| Crystal | Case | Theory | C–H bond length in the adsorbate [angstrom] | C–Si bond length in the adsorbate [angstrom] | Longest Si–H bond in the adsorbed species [angstrom] |
|---|---|---|---|---|---|
| SiH3CH3 adsorbate on the Si termination of hexagonal MoSi2(10-11) | - | rev-vdW-DF2 | 1.10 | 1.88 | 1.51 |
| SiH3CH3 on Ni-terminated δ-Ni2Si(100) (b < a < c setting) with 13.4 Si nm⁻² preadsorbed | lateral cell area: 1.05 nm² | rev-vdW-DF2 | 1.10 | 1.88 | 1.50 |